Within MACE-MPA-0 (machine-learned potential), a neutral F vacancy (3-fold site) in CaF2 in Pnma (24-atom cell, Ca-rich) is found to have a formation energy of 0.51 eV.
A neutral S vacancy defect in HfZrSSe3 in P3m1 (under +0.75% of biaxial strain in the (0001) plane, 24-atom cell, from the pure elements) was studied in PBE+D3(BJ), where its formation energy equals 4.02 eV.
Within PBE, a neutral Si vacancy defect (site 1 of 2) in ordered Ge0.25Si0.75O2 in Immm (36-atom cell, from the pure elements) is found to have a formation energy of 13.32 eV.
Within PBE, a neutral Cd-on-Sn antisite in CdZnSnO4 in Imma (28-atom cell, from the pure elements) (remark: doubtful: it includes the strain energy of another functional's geometry) is found to have a formation energy of 4.24 eV.
Within LDA, a neutral Se vacancy defect in a sheet of ordered GeS0.5Se0.5 (32-atom cell, from the pure elements) (remark: doubtful: it includes the strain energy of another functional's geometry) is found to have a formation energy of 2.07 eV.
A neutral Li interstitial in ZnI2O6 in P3 (27-atom cell, from the pure elements) was studied in MACE-MPA-0+D3(BJ) (machine-learned potential), where its formation energy equals -3.36 eV.
A neutral Ti vacancy defect (site 2 of 2) in NbTi3O8 in Cmmm (24-atom cell, from the pure elements) was studied in r²SCAN, where its formation energy equals 10.08 eV.
Within PW91, a neutral Al vacancy defect (site 1 of 3) in Be2Al3GaO8 in Pm (42-atom cell, from the pure elements) (remark: doubtful: it includes the strain energy of another functional's geometry) is found to have a formation energy of 11.86 eV.